First-principles data

a 4-layer stack of InSe in AbbA CaaC AccA CaaC stacking, sites lettered from the bottom, anions in capitals | optB86b-vdW (remark: not checked against measurements; sensitive to the choice of valence shells) | interlayer binding energy per interface 18.61 meV/Å²
diamond cubic Si (space group Fd-3m), Al on Si's site next to Ga on Si's site, net spin 1 μB at charge -1 and 0 μB at charge -2 | DFT-HSE06 (remark: the pair isn't bound at some charges; such barriers missed their lab check, and real ones can be far lower) | classical electron-capture energy barrier from the crossing of the configuration-coordinate curves, initial charge -1 0.00 eV | Marcus electron-capture barrier, q = -1 0.00 eV | Marcus barrier height for hole trapping at the defect with charge -2 0.69 eV
unsupported (110) nanosheet comprising 8 cationic layers of m-Hf0.5Zr0.5O2 (P21/c), Hf and Zr ordered on alternate planes, each surface having 1 × (2 N in place of 3 O) per 38 Å² | r2SCAN+rVV10 (remark: not checked against measurements) | interlayer relaxation between cation layers 1 and 2 relative to the bulk (numbered from the surface with the higher vacuum level) -1.3 % | interlayer relaxation between cation layers 2 and 3 relative to the bulk (numbered from the surface with the higher vacuum level) -3.6 % | interlayer relaxation between cation layers 3 and 4 relative to the bulk (numbered from the surface with the higher vacuum level) 3.4 % | interlayer relaxation between cation layers 4 and 5 relative to the bulk (numbered from the surface with the higher vacuum level) -0.7 % | interlayer relaxation between cation layers 5 and 6 relative to the bulk (numbered from the surface with the higher vacuum level) 2.2 % | interlayer relaxation between cation layers 6 and 7 relative to the bulk (numbered from the surface with the higher vacuum level) -2.1 %
rock salt AlN with Mg on 12.5% of the cation sites and Zr on 12.5% of the cation sites, stress-free, one quasi-random Al36Mg6Zr6N48 cell | r2SCAN+rVV10 (remark: this method missed its lab check) | total energy difference with respect to the wurtzite phase 157.0 meV per formula unit
bare Mo(110), C atom (bonded to H, 2 C and Hf, and to Mo of the surface) of intact adsorbed Hf(MeCp)2Me(OMe), coverage 0.65 per nm² | RPBE ΔSCF on r2SCAN+rVV10 geometries (remark: not checked against measurements; partly dissociated, with a bond stretched by over 18%; at best metastable, as a reacted form is lower) | core-level C 1s binding-energy shift (relative to C bonded to H, 2 C and Hf in gaseous Hf(MeCp)2Me(OMe), a mean over 4 such atoms, after adding the adsorbate-free surface's work function) -0.51 eV
cubic zinc sulfide, S vacancy defect neighboring a S vacancy defect, charge 0, atom: Zn with 2 S at 2.41 to 2.47 Å and 2 Zn at 2.64 to 2.86 Å, part of the defect | PBEsol ΔSCF on r2SCAN geometries (remark: such values missed their lab check, which had only other elements) | change in zinc 2p binding energy from its perfect-crystal value 0.22 eV
Ta2AlC (space group P63/mmc, No. 194), Na on the Ta site | PBEsol on r2SCAN geometries (remark: not checked against measurements) | solution energy of Na relative to bulk Na and bulk Ta 3.27 eV
Sr-doped m-HfO2 (P21/c), 6.25 cat% Sr, with 3.12% compensating O vacancies, lattice-matched to the polar phase's (001) plane under -2% biaxial strain, own minimum-energy orientation, cation disorder from a single Hf30Sr2O62 SQS | DFT (LDA) (remark: not checked against measurements) | relative energy (polar Pca2_1 film = 0) 7.0 meV per formula unit
amorphous oxide of In and Ga in the atomic ratio 1:2, O atom (bonded to 3 Ga; 3.99 Å from the defect) at an O vacancy (charge 0; the missing O was bonded to 3 In and 1 Ga; nearest metals In at 1.7 Å, Ga at 2.1 Å, In at 2.3 Å, In at 2.4 Å and Ga at 3.0 Å) | DFT-r2SCAN (remark: not checked against measurements; a learned potential made the glass; with the core hole its sign may differ) | initial-state ΔBE(O 1s) vs. the O mean in the defect-free film 0.38 eV | defect-induced initial-state shift in the O 1s binding energy of the same atom -0.05 eV
silanol-terminated SiO2 (α-cristobalite, (101) face) with 4.9 single ≡Si–OH sites per nm², O atom (in C3H8O2V; bonded to V) of the adsorbed product of the step O-VO(OiPr)2* → O-VHO(OiPr)* + Me2C=O (earlier: VO(OiPr)3 binds at O-H and loses OiPr as iPrOH), coverage 0.61 × 10¹⁴ cm⁻² | r2SCAN ΔSCF on r2SCAN+rVV10 geometries (remark: not checked against measurements; the product may have lower forms) | core-level O 1s binding-energy shift (relative to O bonded to V in gaseous VO(OiPr)3) 0.47 eV | initial-state part of the O 1s shift (relative to O bonded to V in gaseous VO(OiPr)3) 0.88 eV | final-state (screening) part of the O 1s shift (relative to O bonded to V in gaseous VO(OiPr)3) -0.41 eV
fluorinated anatase TiO2(101) bearing F at 5.2 terminal and 5.2 bridging sites per nm², O atom (bonded to H and C; donating an H bond to F) of intact adsorbed acetic acid, coverage 0.86 × 10¹⁴ cm⁻² | PBEsol ΔSCF on r2SCAN+rVV10 geometries (remark: its lab check passed, but had no case like this) | O 1s BE (vs. E_vac of the adsorbate-free surface, one-point calibration to experiment) 540.46 eV | O 1s binding energy shift relative to the substrate peak 3.21 eV
regular near-interface Si-N bond for nitrided SiO2 on polar-face 4H-SiC, 1.2 Å into the 4H-SiC from interface 2, the C face, (000-1), of 4H-SiC against nitrided SiO2, total charge 0, reaction: among the atoms of Si-N + H2O, a step that breaks O-H and forms N-H and Si-O | r2SCAN+rVV10 (remark: one path at one site in one model; a more direct path may be much lower; not checked against measurements) | ΔE‡ (forward) 0.46 eV | energy of the transition state relative to the final state 0.30 eV
CH3CHO adsorbed on the Al/Cu-terminated (001) surface of η2-CuAl, indexed with b < c < a | rev-vdW-DF2 | d(C_ads–Al_surf), shortest 2.08 Å | d(O_ads–Al_surf), shortest 1.76 Å | longest carbon-hydrogen bond length in the adsorbate 1.11 Å | intra-adsorbate C–C bond length 1.52 Å | internal C-O bond length of the adsorbate 1.42 Å
titanium nitride (TiN) (space group Fm-3m, No. 225), Y impurity, chemical-potential range limited by precipitation of the pure elements or by vacancies forming spontaneously, without other compounds as competing phases | optB86b-vdW on r2SCAN geometries (remark: the same calculation in r2SCAN missed its lab check) | Q (V_Ti mechanism, equilibrium, Ti-rich, from the most stable site) 6.08 eV | equilibrium activation energy Q for diffusion via Ti vacancies in the N-rich limit, measured from its lowest-energy site 3.57 eV
amorphous oxide of In and Zn in the atomic ratio 1:3, In atom (bonded to 5 O; 3.85 Å from the defect) at an O vacancy (charge 0; the missing O was bonded to 3 In and 1 Zn; nearest metals In at 1.8 Å, In at 2.0 Å, Zn at 2.5 Å, In at 2.7 Å and In at 3.5 Å) | DFT-r2SCAN (remark: not checked against measurements; a learned potential made the glass; it may ionize in a larger cell; with the core hole its sign may differ) | initial-state ΔBE(In 1s) vs. the In mean in the defect-free film -0.09 eV | defect-induced initial-state shift in the In 1s binding energy of the same atom 0.05 eV
reconstructed amorphous InGaZnO4 with OH, plus 0.9 HCl per nm², recoil ejection of InCl from the surface, 10.08 eV recoil of InCl as a whole along the outward surface normal, 5 In-O bonds to the surface, In 1.94 Å below the highest atom, 1.16 nm² cell, 0 K, single trajectory, departing fragment = kicked atoms plus any ligands still attached, minus any atoms that broke away | r2SCAN molecular dynamics (remark: may be off, as the trajectory didn't conserve energy well; a learned potential made the glass) | sum of the atomic-sphere magnetic moments of the departing fragment at 14.8 fs 0.00 Bohr magnetons | sum of the atomic-sphere magnetic moments of the departing fragment at 29.8 fs 0.00 Bohr magnetons | sum of the atomic-sphere magnetic moments of the departing fragment at 47.8 fs 0.00 Bohr magnetons | sum of the atomic-sphere magnetic moments of the departing fragment at 67.3 fs 0.00 Bohr magnetons | sum of the atomic-sphere magnetic moments of the departing fragment at 94.3 fs 0.00 Bohr magnetons | sum of the atomic-sphere magnetic moments of the departing fragment at 128.8 fs 0.00 Bohr magnetons